{"compound": "wurtzite BeO", "space_group": "P6_3mc", "system": "Re substitutional on Be (Re_Be)", "method": "DD-RSH-CAM", "nearest-neighbour distance dNN of Re (neighbour: O), charge +5 [angstrom]": 1.71, "displacement of Re from the lattice site in charge state +5 [angstrom]": 0.33, "nearest-neighbour distance dNN of Re (neighbour: O), charge +4 [angstrom]": 1.69, "displacement of Re from the lattice site in charge state +4 [angstrom]": 0.33, "nearest-neighbour distance dNN of Re (neighbour: O), charge +3 [angstrom]": 1.81, "displacement of Re from the lattice site in charge state +3 [angstrom]": 0.27}